Simulation summary

r²SCAN gives Si on Ga's site with added H near the interface of Si3N4 on the polar faces of GaN (d = 5.9 Å into GaN, interface 1: Ga-polar GaN(0001)/Si3N4) (remark: one site in one model; the passivant doesn't stay bonded at the defect; not checked against measurements) a binding energy of H referenced to interstitial H (4.9 Å into GaN), Fermi energy at the VBM of GaN, positive = bound of -0.87 eV and a binding energy (positive if bound) relative to interstitial H 4.9 Å into the GaN, Fermi level at mid-gap of GaN of -0.87 eV.